mBEEF predicts that the neutral V_Ge defect (site 2 of 2) in YGe2TaO8 in I-4 (24-atom host supercell) has a total spin magnetic moment of the cell of 4 μ_B and a largest local magnetic moment (spin contribution) of 0.712 μ_B. r²SCAN+D3(BJ)-ATM gives the neutral V_Al defect (site 4 of 7) in Al7P4As3 in Cm (42-atom host supercell) a total spin magnetic moment of the cell of 3 μ_B and a largest local magnetic moment (spin contribution) of 0.380 μ_B. BEEF-vdW predicts that the Fe_Ir defect in SrCa2LaIr in P2/m (substituted fraction x = 1/6) (remark: doubtful) has a total spin magnetic moment of the cell of 2.197 μ_B. vdW-DF2 predicts that the Pb_Al defect in Ag2AlBO4 in I-4 (substituted fraction x = 1/4) has a total spin magnetic moment of the cell of 0.918 μ_B and a largest local magnetic moment (spin contribution) of 0.109 μ_B. r2SCAN predicts that the Ni_Pd defect (10-fold site) in CaPd12 in P6/mmm (substituted fraction x = 1/36) (remark: doubtful) has a total spin magnetic moment of the cell of 4.501 μ_B. r2SCAN predicts that the Cl_O defect in K2SO3 in P-3m1 (substituted fraction x = 1/18) has a total spin magnetic moment of the cell of 1 μ_B and a largest local magnetic moment (spin contribution) of 0.349 μ_B. r²SCAN+D3(BJ)-ATM gives a neutral K vacancy in Rb3KH4 in Pm-3m (32-atom cell) (remark: doubtful) a total spin magnetic moment of the cell of 1 μ_B. r2SCAN gives the B_C defect in HgCoC4N4Se4 in I-4 (x_B = 12.5%) a total spin magnetic moment of the cell of 7 μ_B and a largest local magnetic moment (spin contribution) of 2.624 μ_B.